Calculated properties

r²SCAN predicts that Fe4P2Si2Sr (P4/mmm) has a magnetic moment of 0.0 μB per atom.
r2SCAN+rVV10 gives Ce2Co3P2N2 (I4/mmm) a magnetic moment of 0.1 μB per atom.
r²SCAN predicts that AuCa4Sb3 (P6_3/mmc) has a magnetic moment of 0.0 μB per atom.
r²SCAN predicts that Cu5O4Ru (P2_1/m) (remark: the magnetic order is undecided) has a magnetic moment of 0.0 μB per atom.
HSE06 gives BaMnNaO6Ta (F-43m) a magnetic moment of 0.0 μB per atom.
r2SCAN+U gives rutile-type nickel fluoride a magnetic moment of 0.0 μB per atom.
HSE06 gives wurtzite-derived cadmium germanium nitride a magnetic moment of 0.0 μB per atom.
r²SCAN predicts that inverse spinel magnesium indium sulfide (Imma) has a magnetic moment of 0.0 μB per atom.
r2SCAN+U predicts that BaLaYMnO6 (Cmcm) has a magnetic moment of 0.0 μB per atom.
r2SCAN+rVV10 predicts that Sn6(S6)(P2S6)6 (P1) has a magnetic moment of 0.0 μB per atom.
PBEsol predicts that FeTi3N2 (P63/mmc) (remark: the magnetic order is undecided) has a magnetic moment of 0.0 μB per atom.
HSE06 gives W10O3N15 (Cm) a magnetic moment of 0.0 μB per atom.
r2SCAN+rVV10 gives AsIn5P4 (P-4m2) a magnetic moment of 0.0 μB per atom.
r²SCAN gives CFe9 (P6_3mc) a magnetic moment of 2.4 μB per atom.
r²SCAN predicts that O14Sr6 (P-1) (remark: the magnetic order is undecided) has a magnetic moment of 0.0 μB per atom.
r²SCAN predicts that BiO4Si2 (P-1) has a magnetic moment of 0.0 μB per atom.
r²SCAN predicts that Co5Ge3 (C2/c) has a magnetic moment of 0.0 μB per atom.
r²SCAN predicts that Be6C2N2Zn (R-3m) has a magnetic moment of 0.0 μB per atom.
r²SCAN predicts that SnY3 (P6_3/mmc) has a magnetic moment of 0.6 μB per atom.
r2SCAN+rVV10 gives CuO6Sc2Te (Pca2_1) a magnetic moment of 0.0 μB per atom.
r2SCAN+rVV10 gives Ag3Br6Lu (P2/c) a magnetic moment of 0.0 μB per atom.
r²SCAN gives Ni2SiTa (P6_3/mmc) (remark: the magnetic order is undecided) a magnetic moment of 0.3 μB per atom.
r²SCAN predicts that YAu3O3 (P21/m) (remark: the magnetic order is undecided) has a magnetic moment of 0.0 μB per atom.
r²SCAN gives Cu3InO6 (C2/m) (remark: the magnetic order is undecided) a magnetic moment of 0.1 μB per atom.